crystal & space group & method & density [g/cm³] & energy above competing phases [meV/atom] & cohesive energy [eV/atom] & states at Fermi level [per eV per atom] \\
\hline
Pb$_{2}$MgZn$_{7}$Sn$_{2}$O$_{8}$ & #1 & r2SCAN+rVV10 & 6.71 & 147 & 3.80 & 0.11 \\
ScPt$_{5}$ & #65 & DFT-r2SCAN & 18.06 & 6 & 6.16 & 0.95 \\